First-principles data

Calculations on B8 Mn2 Nb1 Zr1 (space group P2/m) with r2SCAN meta-GGA yield a net moment of 0.00 μB/atom.

Calculations on Cu4 O3 Zn1 (space group C2) with r2SCAN meta-GGA (remark: the magnetic order is undecided) yield a largest atomic moment of 0.60 μB, a magnetisation of 0.00 T, a size of the spin polarisation at Fermi level of 0.00 % and a lead of parallel spins over the best other order of -40 meV per magnetic atom.

With r2SCAN meta-GGA, we obtain for C5 Sc1 Ta3 Zr1 (space group R3m) a net moment of 0.00 μB/atom.

With r2SCAN meta-GGA, we obtain for Cu3 O8 Ta1 Ti2 (space group P2/m) a calculated least direct gap of 1.18 eV.

Calculations on CsAu (caesium auride) (space group Cmcm) (NSP calculation) with r2SCAN meta-GGA yield a density of 6.83 g/cm³ and a cohesive energy of 2.41 eV/atom. As measured, CsAu (CsCl type, Pm-3m) has a density of 7.065 g/cm³.

With an optimally tuned hybrid with spin-orbit coupling, we obtain for AgAlO2 (space group P63/mmc) a calculated band gap of 3.60 eV. When AgAlO2 (β, cristobalite type) is measured, the band gap is 2.95 eV.

With r2SCAN+rVV10, we obtain for the (01-12) surface plane of Hg3 I2 P2 (space group R-3m) an ionization energy of 5.86 eV.

Calculations on Fe3 Nb5 (space group Im-3m) (double counting: fixed, bands: pbesol, kelvin: 600) with PBEsol+DMFT at 600 K with a fixed double counting yield a magnetic ions' share of the states at the poorer edge of the gap by DMFT, taken as 0 if there is no gap or a wide band sets it of 0.00 %.

Calculations on Zn2InO4 (space group P-1) with r2SCAN+rVV10 yield a density of 5.73 g/cm³, an energy above competing phases of 81 meV/atom and a cohesive energy of 4.04 eV/atom.

Calculations on Ni2InGaO5 (space group P-1) with r2SCAN+U yield a net moment of 0.00 μB/atom.

With r2SCAN+rVV10, we obtain for Ag1 As4 Ge2 In1 (space group I-4) a density of 5.64 g/cm³, an energy above competing phases of 52 meV/atom, a cohesive energy of 3.35 eV/atom and a states at Fermi level of 0.00 per eV per atom.

Calculations on Ca1 Sc1 Te2 (space group P63/mmc) with HSE06 hybrid DFT yield a calculated band gap of 0.00 eV.